Crystal & Symmetry & Case & Functional & Remark & Result & experimental value \\
\hline
fluorite cadmium(II) fluoride & Fm-3m & -1.5% [110] uniaxial strain & PBEsol+SOC & - & conduction-band effective mass 0.37 mₑ & unstrained CdF2 (Fm-3m): electron mass = 0.4 m_e \\
zinc-blende ZnS & F-43m & -1% biaxial strain in the (111) plane & HSE06 & - & calculated smallest direct gap 2.960 eV & unstrained ZnS (zincblende, F-43m): band gap = 3.68 eV (300 K) \\
half-Heusler MgAuSn & - & - & PBE & without LO-TO splitting & highest Γ-point phonon frequency 196 1/cm & - \\
beta-germanium(IV) nitride & P63/m & - & TPSS & doubtful: it includes the strain energy of another functional's geometry & ΔHf 0.02 eV/atom & Ge3N4 (phase not stated): formation enthalpy = -61.9 kJ/mol (298 K) \\
Ta2Nb2VN5 & Imm2 & - & LDA & - & calculated energy gap 0.00 eV & - \\
LiCuMn2O4 & P-1 & (001)-plane biaxial strain: -1.2% & PBE & - & longest Cu–X distance (X = first-shell neighbor) 1.820 Å; strain perpendicular to the (001) plane 0.455 % & - \\
Ta3WC4 & P-1 & C2/m ordering, 42% unlike pairs & TPSS & - & electronic DOS in a window of about ±0.4 eV centered on the Fermi energy 0.319 states/eV per atom & - \\
NaLaTi2O6 (sodium lanthanum titanate) & Cmmm & at the lattice parameters of NaLaHf2O6 & PBEsol+U & - & calculated energy gap 1.87 eV & - \\
HfTa2C3 & I4/mmm & -0.8% uniaxial strain along [100] & PBE & - & average volume per atom 11.6 A^3/atom & - \\
chalcopyrite magnesium silicon arsenide & - & - & SevenNet-l3i5 (machine-learned potential) & without LO-TO splitting & highest Γ-point phonon frequency 355 1/cm & - \\
RuCoNi & P21/m & (100)-plane biaxial strain: +0.5% & PBEsol & - & unit-cell edge length a 4.331 Å; lattice parameter b 2.568 Å; unit cell dimension c 6.203 Å; crystallographic density Dx 10.53 g cm⁻³; average nearest-neighbor distance ⟨dNN⟩ 2.484 Å; smallest first-neighbour distance of cobalt 2.477 Å & - \\
AgCdInSb2 & Cmc21 & +2% biaxial strain in the (001) plane & PBE+SOC & - & electronic DOS in a window of about ±0.2 eV centered on the Fermi energy 0.379 states/eV per atom & - \\